compound, symmetry, system, theory, remark, result, measured
Mg6Pd2Cu, P-3m1, -, GGA-PBEsol, -, DOS near E_F (about ±0.4 eV) 0.335 states/eV per atom, -
Rh2AgSn2, P4/mbm, -, MACE-MPA-0 (machine-learned potential), -, polycrystalline shear modulus in the Voigt-Reuss-Hill approximation 38.24 GPa; E_VRH 104.0 GPa; elastic stiffness constant C11 178.8 GPa; elastic stiffness constant C12 118.1 GPa; elastic stiffness constant C13 94.64 GPa; elastic stiffness constant C33 151.8 GPa, -
Na4MgSi2Se6, C2, "neutral magnesium-on-sodium antisite (site 3 of 4), supercell size: 26 atoms", DD-RSH-CAM, -, theoretical largest energy gap near the Fermi level 3.033 eV; total spin moment per cell 1 μB; maximum atom-resolved spin moment 0.140 μB, "undoped Na4MgSi2Se6 (monoclinic, C2): band gap = 2.85 eV"
Nb2PdAl3, P63/mmc, -, GGA-PBEsol, -, cell volume per atom 15 Å^3/atom, -
Fe5Co3Pt8, Pm, -, r²SCAN+rVV10, -, DOS near E_F (about ±0.4 eV) 0.544 states/eV per atom; spin polarisation near the Fermi level -46.22 %; maximum atom-resolved spin moment 3.381 μB, -
Ta2Nb3Te4, Cm, -, GGA-PBEsol, doubtful: the cell and its end members may not have kept one structure, "E_mix (ref. Nb5Te4 and Ta5Te4, both I4/m) 10.74 meV/atom", -
Co2Pt3Ni, P4/mmm, -, EAM (force field), -, compression modulus 228 GPa, -
VPd, P4/nmm, "(001) surface plane, 17.8 Å thick", r2SCAN meta-GGA, -, average distance from each atom to its closest neighbor 2.577 Å; slab thickness d between the centres of the outermost atoms 16.44 Å; closest atom–atom distance 2.568 Å, -
K3Cu3P2, R-3m, "neutral K vacancy (14-fold site), 32-atom cell", AK13, -, theoretical largest energy gap near the Fermi level 1.944 eV; theoretical E_LUMO − E_HOMO 0.000 eV, -
La7NdRh2Ag6, Fmm2, -, GGA-PBEsol, "doubtful: the k-mesh, or the interpolation on it, may be too coarse", cell parameter a 7.905 Å; lattice parameter b 9.596 Å; c-axis lattice parameter 22.01 Å, -
Ti10PdPt, C2/m, -, GGA-PBEsol, -, DOS near E_F (about ±0.4 eV) 1.393 states/eV per atom; polycrystalline shear modulus in the Voigt-Reuss-Hill approximation 37.18 GPa; E_VRH 102.4 GPa; highest zone-center phonon frequency of the computed cell 277.9 cm⁻¹; Poisson's ratio from the Hill-averaged bulk and shear moduli 0.377; longitudinal sound velocity v_l (polycrystalline) 5.266 km/s, -
Ni5CuAl4, P4/mmm, "(110) surface plane, 8.1 Å thick", HSE06 hybrid DFT, -, E_vac − E_F 4.8 eV, -
hexagonal YGaO3, P63cm, -, DD-r²SCANH, -, theoretical largest energy gap near the Fermi level 5.895 eV; theoretical E_LUMO − E_HOMO 5.895 eV, -
BeCdZn2S4, Cm, "neutral sulfur-site vacancy (site 5 of 8), 32-atom cell, chemical potentials of the pure elements", GGA-PBEsol, -, formation energy E_f 2.5 eV, -
RuPtNi2Al2, P4mm, "(110) surface plane, 3.9 Å thick", r2SCAN meta-GGA, -, theoretical VBM–CBM gap 0.0 eV, -
Zr4RuAlC2, P-6m2, "(11-20) surface plane, 8.1 Å thick", r²SCAN+SOC, -, DOS near E_F (about ±0.2 eV) 0.606 states/eV per atom, -
TiPt2Cu, P4/mmm, "zinc dopant on a copper site, 1 out of 8", optPBE-vdW, -, DOS near E_F (about ±0.4 eV) 0.510 states/eV per atom, -
YAuAgIn, -, "(110) film, approximately 10 Å thick", GGA-PBEsol, -, E_vac − E_F 3.9 eV, -
Zr2N2O, C2/m, "neutral nitrogen-site vacancy (5-fold site), supercell size: 30 atoms", r2SCAN meta-GGA, -, average outward movement of the atoms coordinating the defect site 0.078 Å; max. displacement of host atoms 0.167 Å, -
Ca2Pt4Al3Si, P-4m2, "neutral calcium-site vacancy, 30-atom cell, chemical potentials of the pure elements", HSE06 hybrid DFT, doubtful: it includes the strain energy of another functional's geometry, formation energy E_f 3.3 eV, -
CoPt3, Pm-3m, "Au substituting for Pt, 1 in 24", r2SCAN meta-GGA, doubtful, total spin moment per cell 23.36 μB, -
CsK2Li3Se3O12, Imm2, -, SCAN+rVV10, doubtful: it includes the strain energy of another functional's geometry, formation energy from the elements -1.6 eV atom⁻¹, -
Rb4AuBr3, Cmmm, "neutral rubidium-site vacancy (next to 1 Au and 5 Br), 32-atom cell, chemical potentials of the pure elements", GGA-PBEsol, -, formation energy E_f 4.3 eV, -
Hf3ZrBi2P2, P3m1, "(11-20) surface plane, 9.5 Å thick", HSEsol, -, theoretical VBM–CBM gap 0.0 eV, -
La2Fe2P2N, C2/m, -, GGA-PBEsol, -, θ_D from the mean sound velocity 428.8 K, -
HfTi2Te2Se4, C2/c, -, rev-vdW-DF2, -, cell volume per atom 24 Å^3/atom, -
K5F4Cl, R-3m, "neutral chlorine-site vacancy, supercell size: 40 atoms", r²SCAN+rVV10, -, total spin moment per cell 1 μB; maximum atom-resolved spin moment 0.017 μB, -
Zn5SSe2Te2, Cm, -, HSE06 hybrid DFT, -, cell parameter a 13.64 Å; lattice parameter b 4.127 Å; c-axis lattice parameter 10.09 Å; crystallographic density D_x 5.197 g/cc; average distance from each atom to its closest neighbor 2.462 Å; lattice parameter β (conventional cell) 119.7 deg, -
WRh3, Pmmn, "(001) surface, 9.5 Å film", HSEsol, -, theoretical VBM–CBM gap 0.0 eV, -
perovskite calcium titanium trioxide, Pnma, "scandium dopant on a calcium site, 1 out of 8", DD-RSH-CAM, -, theoretical E_LUMO − E_HOMO 0.000 eV, -
SnPb5S3Te2Se, Cm, -, PET-OMat-S (machine-learned potential), -, "highest zone-center phonon frequency of the computed cell 192.8 cm⁻¹; E_mix (ref. SnPb5S3Te3 and SnPb5S3Se3, both Cm) -1.753 meV/atom", -
MnNiSe3, R-3, -, MACE-MPA-0 (machine-learned potential), not the ground state, cell volume per atom 19 Å^3/atom, -